Simulation summary

Crystal; Symmetry; Case; Functional; Remark; Substitutional energy [eV]
5H-CaAlSi; -; Sn replacing Si (Sn_Si) (site 3 of 3), substitution level 1/20; DFT-LDA; doubtful: it includes the strain energy of another functional's geometry; 0.2
Li₂MgIr; P4̄3m; Mn replacing Mg (Mn_Mg) (next to 4 Ir, 4 Li and 6 Mg), substitution level 1/8; HSE; -; 0.0
SrHfB₂C₂; P3̄m1; O replacing C (O_C), substitution level 1/8; GGA-PBEsol; -; -0.4
HfTa₅C₆; C2/m; Ti replacing Ta (Ti_Ta) (site 3 of 3), substitution level 1/15; HSE; -; -0.8
NiTa₂O₆; P4₂/mnm; Te replacing Ta (Te_Ta), substitution level 1/8; GGA-PBEsol; -; 7.1
tetragonal Pt₃Al; P4/mbm; Sb replacing Al (Sb_Al), substitution level 1/8; GGA-PBEsol; -; 1.9
PtPdAgAl; P4mm; Ge replacing Al (Ge_Al), substitution level 1/8; HSE; doubtful: it includes the strain energy of another functional's geometry; 1.6
Y₅NiSe₄; I4/m; Br replacing Se (Br_Se), substitution level 1/12; HSE; -; 1.3
chalcopyrite AgAlTe₂; -; Sc replacing Ag (Sc_Ag), substitution level 1/10; r2SCAN+D3(BJ)-ATM; -; 0.2
TiAu₂Cu; P4/mmm; Pd replacing Au (Pd_Au), substitution level 1/16; GGA-PBEsol; -; -0.2
1T-HfSe₂; P3̄m1; La replacing Hf (La_Hf), substitution level 1/9; HSE06+D3(BJ); doubtful: it includes the strain energy of another functional's geometry; 0.7
thortveitite-type In₂Ge₂O₇; C2/m; Li replacing Ge (Li_Ge), substitution level 1/6; r2SCAN+rVV10; -; 6.8